Simulation summary

At the HISS level, N on O's site in amorphous In-Ga-Zn oxide (In:Ga:Zn = 1:1:2) (at an O site originally bonded to Zn at 1.98 Å, In at 2.11 Å, Zn at 2.13 Å, In at 2.21 Å) (remark: a learned potential made the glass; not checked against measurements, and a related check on crystals missed; one site in one model) shows a V_O filling energy per ½N2 (charge +2 vacant, -1 occupied, εF at the CBM, negative if energy is released) of -1.37 eV.
According to DD-PBE0, Cl on O's site in amorphous InGaZnO4 (at an O site originally bonded to Zn at 1.91 Å, In at 2.16 Å, In at 2.16 Å, In at 2.29 Å) (remark: a learned potential made the glass; not checked against measurements; one site in one model) has a V_O filling energy per ½Cl2 (charge 0 vacant, +1 occupied, εF at the CBM, negative if energy is released) of -0.94 eV and a V_O filling energy per ½Cl2 (charge +2 vacant, +1 occupied, εF at the CBM, negative if energy is released) of -2.66 eV.
At the r²SCAN level, Cl_O in amorphous In-Ga-Zn-O (In:Ga:Zn = 10:1:1) (at an O site originally bonded to Ga at 1.86 Å, Ga at 1.87 Å, Zn at 1.97 Å) (remark: a learned potential made the glass; not checked against measurements; one site in one model) shows a V_O filling energy per ½Cl2 (charge +2 vacant, +1 occupied, εF at the CBM, negative if energy is released) of -1.14 eV.
At the HSE06 level, Cl on O's site in amorphous Ga-Zn oxide (Ga:Zn = 2:1) (at an O site originally bonded to Ga at 1.82 Å, Ga at 1.84 Å, Zn at 1.95 Å) (remark: a learned potential made the glass; not checked against measurements; one site in one model) shows a V_O filling energy per ½Cl2 (charge 0 vacant, +1 occupied, εF at the CBM, negative if energy is released) of -1.07 eV and a V_O filling energy per ½Cl2 (charge +2 vacant, +1 occupied, εF at the CBM, negative if energy is released) of -2.24 eV.
At the HSE06 (relaxed in HSE06) level, Cl_O in amorphous In-Ga-Zn-O (In:Ga:Zn = 1:3:6) (at an O site originally bonded to Ga at 1.82 Å, Ga at 1.83 Å, Zn at 1.98 Å) (remark: a learned potential made the glass; not checked against measurements; one site in one model; includes a lasting rearrangement of the glass) shows a V_O filling energy per ½Cl2 (charge 0 vacant, +1 occupied, εF at the CBM, negative if energy is released) of -0.78 eV and a V_O filling energy per ½Cl2 (charge +2 vacant, +1 occupied, εF at the CBM, negative if energy is released) of -2.21 eV.
At the HISS level, Cl on O's site in amorphous In-Ga-Zn oxide (In:Ga:Zn = 3:1:1) (at an O site originally bonded to Ga at 1.83 Å, In at 2.07 Å, In at 2.20 Å) (remark: a learned potential made the glass; not checked against measurements; one site in one model; includes a lasting rearrangement of the glass) shows a V_O filling energy per ½Cl2 (charge 0 vacant, +1 occupied, εF at the CBM, negative if energy is released) of -2.02 eV and a V_O filling energy per ½Cl2 (charge +2 vacant, +1 occupied, εF at the CBM, negative if energy is released) of -2.98 eV.
According to HSE06 (relaxed in HSE06), chlorine substituting for oxygen in amorphous indium zinc oxide with In:Zn = 1:2 (mean over sites) (remark: a learned potential made the glass; not checked against measurements; the sites that gave a value needn't be typical) has a V_O filling energy per ½Cl2 (charge +2 vacant, +1 occupied, εF at the CBM, negative if energy is released) of -2.01 eV.
At the HSE06 (relaxed in HSE06) level, fluorine substituting for oxygen in amorphous indium gallium oxide with In:Ga = 1:1 (at an O site originally bonded to Ga at 1.83 Å, In at 2.09 Å, In at 2.10 Å) (remark: a learned potential made the glass; not checked against measurements; one site in one model; includes a lasting rearrangement of the glass) shows a V_O filling energy per ½F2 (charge +2 vacant, +1 occupied, εF at the CBM, negative if energy is released) of -4.30 eV.
According to r²SCAN, nitrogen substituting for oxygen in amorphous gallium zinc oxide with Ga:Zn = 1:1 (at an O site originally bonded to Ga at 1.85 Å, Ga at 1.89 Å, Zn at 2.12 Å, Zn at 2.25 Å) (remark: a learned potential made the glass; not checked against measurements, and a related check on crystals missed; one site in one model) has a V_O filling energy per ½N2 (charge 0 vacant, -1 occupied, εF at the CBM, negative if energy is released) of -0.38 eV and a V_O filling energy per ½N2 (charge +2 vacant, -1 occupied, εF at the CBM, negative if energy is released) of -0.79 eV.
At the HSE06 level, Cl_O in amorphous In-Ga-Zn-O (In:Ga:Zn = 2:1:2) (at an O site originally bonded to Zn at 1.88 Å, Ga at 2.07 Å, In at 2.16 Å, In at 2.34 Å) (remark: a learned potential made the glass; not checked against measurements; one site in one model; includes a lasting rearrangement of the glass) shows a V_O filling energy per ½Cl2 (charge +2 vacant, +1 occupied, εF at the CBM, negative if energy is released) of -1.13 eV.